## triclinic LiWF6 (P-1)
r2SCAN+U results
bulk over shear modulus: 0.90
longitudinal sound speed: 2.88 km/s
transverse sound speed: 1.93 km/s
mean sound speed: 2.10 km/s
Debye temperature: 267 K
minimum lattice thermal conductivity: 0.68 W/(m K)

## rhombohedral SrNiCuGe (R3m)
r²SCAN results
remark: metallic, and in good metals electrons carry most of the heat
bulk over shear modulus: 2.23
longitudinal sound speed: 4.42 km/s
transverse sound speed: 2.34 km/s
mean sound speed: 2.62 km/s
Debye temperature: 289 K
minimum lattice thermal conductivity: 0.70 W/(m K)

## monoclinic Au2TeS (Cm)
r2SCAN+rVV10 results
bulk over shear modulus: 2.55
longitudinal sound speed: 2.23 km/s
transverse sound speed: 1.13 km/s
mean sound speed: 1.27 km/s
Debye temperature: 130 K
minimum lattice thermal conductivity: 0.30 W/(m K)

## tetragonal FeCoAl2 (P4/mmm)
r²SCAN results
remark: metallic, and in good metals electrons carry most of the heat
bulk over shear modulus: 1.44
longitudinal sound speed: 7.10 km/s
transverse sound speed: 4.27 km/s
mean sound speed: 4.72 km/s
Debye temperature: 615 K
minimum lattice thermal conductivity: 1.7 W/(m K)

## orthorhombic Cs11RbO3 (Pmn2_1)
r2SCAN+rVV10 results
remark: metallic, and in good metals electrons carry most of the heat
bulk over shear modulus: 2.98
longitudinal sound speed: 1.19 km/s
transverse sound speed: 0.57 km/s
mean sound speed: 0.64 km/s
Debye temperature: 47 K
minimum lattice thermal conductivity: 0.08 W/(m K)

## Zr2Nb3Ru (P63/mmc)
r²SCAN results
remark: metallic, and in good metals electrons carry most of the heat
bulk over shear modulus: 2.88
longitudinal sound speed: 5.45 km/s
transverse sound speed: 2.65 km/s
mean sound speed: 2.98 km/s
Debye temperature: 331 K
minimum lattice thermal conductivity: 0.83 W/(m K)

## monoclinic Mg8PtGe2 (C2/m)
r²SCAN results
remark: metallic, and in good metals electrons carry most of the heat
bulk over shear modulus: 2.12
longitudinal sound speed: 4.68 km/s
transverse sound speed: 2.52 km/s
mean sound speed: 2.81 km/s
Debye temperature: 310 K
minimum lattice thermal conductivity: 0.74 W/(m K)

## tetragonal Sc3Pd4Ga (P4/mmm)
r²SCAN results
remark: metallic, and in good metals electrons carry most of the heat
bulk over shear modulus: 4.17
longitudinal sound speed: 4.67 km/s
transverse sound speed: 1.99 km/s
mean sound speed: 2.25 km/s
Debye temperature: 261 K
minimum lattice thermal conductivity: 0.73 W/(m K)